Simulation summary

formula & space group & functional & static permittivity \\
\hline
CuZn2AlS4 & I-42m & r²SCAN+D3(BJ) & 8.2 \\